Calculated properties

C6H20Cl2N4O4S (C2/c) was studied in r2SCAN+rVV10, where its minimum H–N interatomic distance equals 1.03 Å, its minimum C–H interatomic distance equals 1.08 Å, its smallest nitrogen–nitrogen separation d_min equals 1.45 Å, its minimum O–S interatomic distance equals 1.48 Å and its minimum C–Cl interatomic distance equals 1.78 Å.

Zr6Rh5Pt (Immm) was studied in DFT-r2SCAN, where its minimum Zr–Rh interatomic distance equals 2.70 Å and its minimum Zr–Pt interatomic distance equals 2.83 Å.

Within r2SCAN+U, monoclinic Cu2NiF6 (copper nickel fluoride) (C2/m) is found to have a minimum Cu–F interatomic distance of 1.89 Å and a minimum Ni–F interatomic distance of 1.99 Å.

Within DFT-r2SCAN, La6In5Sn (Immm) is found to have a minimum La–In interatomic distance of 3.38 Å and a minimum La–Sn interatomic distance of 3.38 Å.